Computed values

Compound, Case, Theory, Remark, Mean energy of the second-lowest minority-spin Ta d level in the conduction band (above the valence band edge) [eV], Bottom of the second-lowest minority-spin Ta d level in the conduction band (above the valence band edge) [eV], Top of the second-lowest minority-spin Ta d level in the conduction band (above the valence band edge) [eV], Filling of the second-lowest minority-spin Ta d level in the conduction band [%], Share on Ta of the second-lowest minority-spin Ta d level in the conduction band [%]
α-Ga2O3 (R-3c) with Ta on 1.56% of the Ga sites (6.5×10²⁰ cm⁻³), "periodic array of neutral dopants, at the undoped r2SCAN lattice, site symmetry 1, no spin-orbit coupling", TASK on r2SCAN geometries, "not checked against measurements; another form is close in energy, and other methods may prefer it; dopant states pin the Fermi level, so the carrier count is an estimate", 6.76, 6.70, 6.86, 0.0, 50